r2SCAN meta-GGA run on Sr2AuZn4Sn3 in P-4m2 finished: (ρλ)_max (worst transport axis) = 52.1 ×10⁻¹⁶ Ω m²
r2SCAN meta-GGA run on W2Rh2Pt in C2/c finished: (ρλ)_max (worst transport axis) = 18.3 ×10⁻¹⁶ Ω m²
r2SCAN meta-GGA run on Y2Rh9B6 in P6/mmm finished: (ρλ)_max (worst transport axis) = 26.0 ×10⁻¹⁶ Ω m²
r2SCAN meta-GGA run on ZrTi3Ru4 in Pmmm finished: (ρλ)_max (worst transport axis) = 17.8 ×10⁻¹⁶ Ω m²
r2SCAN meta-GGA run on Rb3CdPb4 in Pmmn finished: (ρλ)_max (worst transport axis) = 353 ×10⁻¹⁶ Ω m²
r2SCAN meta-GGA run on V6WCr in Cmmm finished: (ρλ)_max (worst transport axis) = 11.8 ×10⁻¹⁶ Ω m²
r2SCAN meta-GGA run on FeRh5Pt6 in Immm finished: (ρλ)_max (worst transport axis) = 14.7 ×10⁻¹⁶ Ω m²
r2SCAN meta-GGA run on Ba3Ag2In4 in C2/m finished: (ρλ)_max (worst transport axis) = 43.0 ×10⁻¹⁶ Ω m²
r2SCAN meta-GGA run on Zr2P3S in P4mm finished: (ρλ)_max (worst transport axis) = 262 ×10⁻¹⁶ Ω m²
r2SCAN+rVV10 run on Hg6As2Br2Cl in P-1 finished: (ρλ)_max (worst transport axis) = 806 ×10⁻¹⁶ Ω m²
r2SCAN meta-GGA run on La2Ni3RuSi4 in P-4m2 finished: (ρλ)_max (worst transport axis) = 91.5 ×10⁻¹⁶ Ω m²
r2SCAN meta-GGA run on La2Ni2Ge in C2/c finished: (ρλ)_max (worst transport axis) = 69.7 ×10⁻¹⁶ Ω m²
r2SCAN meta-GGA run on La3CoGa in C2/m finished: (ρλ)_max (worst transport axis) = 37.1 ×10⁻¹⁶ Ω m²
r2SCAN meta-GGA run on BaMg4Sn2 in P42/mnm finished: (ρλ)_max (worst transport axis) = 31.4 ×10⁻¹⁶ Ω m²
r2SCAN meta-GGA run on ScZr2Ni in Cmcm finished: (ρλ)_max (worst transport axis) = 20.5 ×10⁻¹⁶ Ω m²
r2SCAN meta-GGA run on MgPt6Sn in P4/mmm finished: (ρλ)_max (worst transport axis) = 11.1 ×10⁻¹⁶ Ω m²
r2SCAN+rVV10 run on MnGeSe3 in P21/m finished: (ρλ)_max (worst transport axis) = 53.8 ×10⁻¹⁶ Ω m², spin polarization of the current = 46 %
r2SCAN meta-GGA run on HfCd2In in P4/mmm finished: (ρλ)_max (worst transport axis) = 20.7 ×10⁻¹⁶ Ω m²
r2SCAN meta-GGA run on ZrRhGa in P63/mmc finished: (ρλ)_max (worst transport axis) = 15.0 ×10⁻¹⁶ Ω m²
r2SCAN+rVV10 run on CaTiSe3 in P63/mmc finished: (ρλ)_max (worst transport axis) = 66.2 ×10⁻¹⁶ Ω m²
r2SCAN+rVV10 run on Sr2PtP in P21/m finished: (ρλ)_max (worst transport axis) = 67.6 ×10⁻¹⁶ Ω m²
r2SCAN meta-GGA run on CeCdSn2 in P4/mmm finished: (ρλ)_max (worst transport axis) = 15.1 ×10⁻¹⁶ Ω m²
r2SCAN meta-GGA run on CaZn6Ga2 in P4/mmm finished: (ρλ)_max (worst transport axis) = 13.6 ×10⁻¹⁶ Ω m²
r2SCAN meta-GGA run on Y4PtGa3 in Pmm2 finished: (ρλ)_max (worst transport axis) = 65.5 ×10⁻¹⁶ Ω m²
r2SCAN meta-GGA run on CuNiS2 in Cmc21 finished: (ρλ)_max (worst transport axis) = 752 ×10⁻¹⁶ Ω m²
r2SCAN meta-GGA run on Nb4FeCo in I422 finished: (ρλ)_max (worst transport axis) = 20.2 ×10⁻¹⁶ Ω m²
r2SCAN meta-GGA run on Nb2PdSn in Immm finished: (ρλ)_max (worst transport axis) = 25.0 ×10⁻¹⁶ Ω m²
r2SCAN meta-GGA run on Y3Sc7Ni4 in C2/m finished: (ρλ)_max (worst transport axis) = 55.8 ×10⁻¹⁶ Ω m²
r2SCAN meta-GGA run on HfPt4Zn2In in P4/mmm finished: (ρλ)_max (worst transport axis) = 111 ×10⁻¹⁶ Ω m²
r2SCAN meta-GGA run on Ta5GaAlSn in Fmmm finished: (ρλ)_max (worst transport axis) = 25.3 ×10⁻¹⁶ Ω m²
r2SCAN meta-GGA run on NbRhGa in P-6m2 finished: (ρλ)_max (worst transport axis) = 15.4 ×10⁻¹⁶ Ω m²
r2SCAN meta-GGA run on TaCu5Au4 in P4/mmm finished: (ρλ)_max (worst transport axis) = 33.2 ×10⁻¹⁶ Ω m²